Simulation summary

| formula | symmetry | system | method | remark | result |
|---|---|---|---|---|---|
| GaN | - | (F_i–F_i) defect complex, charge -2, Cs symmetry, further mode above the host's phonon bands: the 4th highest of 4, largest on an N with 4 Ga as neighbours | DFT (r2SCAN) | - | harmonic wavenumber 767 cm-1 |
| isolated Co adatom on Cu(100) with 25% Au in the top layer | - | - | r²SCAN+rVV10 | this method missed its lab check on metal adatoms; the added element's arrangement is assumed | adsorption energy from the free atom (negative if bound) -3.318 eV |
| 4H-SiC | P63mc | S on C's site next to a vacancy of Si, on the hexagonal site of Si and the quasi-cubic site of C, net spin 1 μB at charge +1 and 2 μB at charge 0 | DD-r²SCAN | the spin is unsure; may be a broken-symmetry spin state; other motions may carry the capture; such barriers missed their lab check, and real ones can be far lower | Marcus capture barrier (electron capture at charge +1) 1.72 eV |
| amorphous In-Zn-O with In:Zn = 1:3 | - | Zn atom (bonded to 4 O and 1 H; to 4 O without the defect; 1.68 Å from the defect) at interstitial H (charge -1; as H on metal; nearest metals Zn at 1.6 Å, Zn at 1.7 Å, Zn at 2.8 Å, Zn at 3.1 Å and Zn at 3.2 Å) | DFT (r2SCAN) | not checked against measurements; a learned potential made the glass; usually not the lowest form at this charge; includes a lasting rearrangement of the glass; without the cell's charged background, about 0.2 eV higher per unit of positive charge; with the core hole its sign may differ | initial-state Zn 1s binding-energy shift (relative to its element's mean in the defect-free film) 0.06 eV; initial-state Zn 1s binding-energy shift (relative to the same atom without the defect) -0.11 eV |